First-principles data

We ran HSE06@PBE on tetragonal Ca4PI5 [I4/mmm, no. 139] and found that its calculated smallest direct gap is 2.994 eV.